barium tungsten oxide-II, (010) facet
functional: the study of adsorption in HSE06 (starting from r2SCAN's structures)
HSE06 adsorption energy of OH: 2.14 eV

La₂GdO₃ (P3̄m1, No. 164), (101̄2) facet
functional: the study of adsorption in HSE06 (starting from r2SCAN's structures)
HSE06 adsorption energy of OH: -2.03 eV